Calculated properties

| formula | symmetry | method | result |
|---|---|---|---|
| MgZr4Au5 | P4/mmm | r²SCAN | interband ε2 at 0.5 eV 57; interband ε2 at 0.75 eV 42; interband ε2 at 1 eV 34; interband ε2 at 1.25 eV 19; interband ε2 at 1.5 eV 13; interband ε2 at 2 eV 9.8 |
| Y4Ir3Cu | P4/mmm, No. 123 | r²SCAN | interband ε2 at 3 eV 9.5; interband ε2 at 5 eV 12 |
| NiPt5Zn6 | P2/m, No. 10 | r²SCAN | interband ε2 at 0.5 eV 18; interband ε2 at 0.75 eV 16; interband ε2 at 1 eV 17; interband ε2 at 1.25 eV 16; interband ε2 at 1.5 eV 16; interband ε2 at 2 eV 15 |
| Fe5Rh4Pd | P4/mmm, No. 123 | r²SCAN | interband ε2 at 0.5 eV 37; interband ε2 at 0.75 eV 28; interband ε2 at 1 eV 24; interband ε2 at 1.25 eV 19; interband ε2 at 1.5 eV 18; interband ε2 at 2 eV 27 |
| La3Pt4Zn7 | C2/m, No. 12 | r²SCAN | interband ε2 at 3 eV 11; interband ε2 at 5 eV 6.6 |
| Ca3Ru2Ge7 | Cmmm | r²SCAN | interband ε2 at 3 eV 13; interband ε2 at 5 eV 8.5 |
| Sc3ZrC2Te2 | P3m1 | r²SCAN | interband ε2 at 3 eV 9.4; interband ε2 at 5 eV 9.1 |
| SmH2 | Fm-3m, No. 225 | r²SCAN | interband ε2 at 0.5 eV 0.00; interband ε2 at 0.75 eV 0.00; interband ε2 at 1 eV 0.00; interband ε2 at 1.25 eV 0.00; interband ε2 at 1.5 eV 0.00; interband ε2 at 2 eV 1.6 |
| 1T-Nb2CS2 | P-3m1, No. 164 | r²SCAN+rVV10 | interband ε2 at 0.5 eV 48; interband ε2 at 0.75 eV 22; interband ε2 at 1 eV 7.2; interband ε2 at 1.25 eV 4.6; interband ε2 at 1.5 eV 4.0; interband ε2 at 2 eV 5.4 |
| ZrRh2Cu | P4/mmm, No. 123 | r²SCAN | interband ε2 at 3 eV 26; interband ε2 at 5 eV 8.1 |
| ordered Ba0.5Sr0.5Al2 | F-43m, No. 216 | r²SCAN | interband ε2 at 0.5 eV 63; interband ε2 at 0.75 eV 55; interband ε2 at 1 eV 30; interband ε2 at 1.25 eV 28; interband ε2 at 1.5 eV 28; interband ε2 at 2 eV 17 |
| Y3Au4In2 | Amm2, No. 38 | r²SCAN | interband ε2 at 3 eV 14; interband ε2 at 5 eV 6.8 |